Simulation summary

Calculations on an O atom (neighbours Zn at 1.86 Å (which has 4 O), Ga at 2.03 Å (6 O), Zn at 2.11 Å (5 O), In at 2.24 Å (6 O)) in InGaZnO4 in the amorphous state (defect-free, melt-quenched sample 7, broadened by 1 eV, energy scale aligned to the experimental peak of ZnO) with r²SCAN with a full core hole (remark: not checked against measurements; a learned potential made the glass) yield a cross section at the 1st of 2 maxima in the O K-edge NEXAFS spectrum of 1.11 Mb and an oxygen K-edge photoabsorption cross section at peak 2 of 2 of 0.85 Mb.